Simulation summary

hydroxylated α-cristobalite SiO₂(101) (single silanols, 4.9 OH/nm²), band of the skeletal bend at CH bonded to two C and Hf (mixed with the bend of CH bonded to two C and Hf; skeletal bend at Hf bonded to 10 C, Cl and O; the higher in wavenumber of 2 such; 4 modes per cell) at the reacting site before the step O-Hf(C5H5)2Cl* + H2O → O-Hf(C5H5)2(OH)* + HCl (earlier: HfCp2Cl2 binds at O-H and loses Cl as HCl), 1.6 nm² per periodic cell; rev-vdW-DF2 (remark: not checked against measurements); out-of-plane IR intensity per cell: 1.0 km/mol